First-principles data

[LAK] Ti4GaSn (P-6m2) (remark: doubtful: it includes the strain energy of another functional's geometry): formation energy per atom = -0.3 eV per atom
[rev-vdW-DF2] tetragonal Al₄NAs₂Sb (I4̄, tetragonal) (remark: doubtful: it includes the strain energy of another functional's geometry): formation energy per atom = -0.5 eV per atom
[DFT (r2SCAN)] monoclinic ZnSnPb₂Te₄ (Pm, monoclinic): formation energy per atom = -0.3 eV per atom
[DFT (LDA)] HfCuSi2 (P4/nmm) (remark: doubtful: it includes the strain energy of another functional's geometry): formation energy per atom = -0.5 eV per atom